{"compound": "clean (100)-oriented TiN surface", "system": "reaction Cu(dmap)2 → Cu(dmap)* + dmap* (Cu(dmap)2 = bis(1-dimethylamino-2-propoxo)copper), 1.78 nm² surface unit cell, gas-phase pressure of 10 Pa", "method": "transition-state theory on optB88-vdW//r2SCAN+rVV10", "remark": "r2SCAN+rVV10 missed its lab check on sticking probabilities; a higher saddle may lie on the way; a lower path may exist; a structure isn't fully relaxed", "log10 of the back-reaction rate constant in s⁻¹ at 250 °C": 8.2}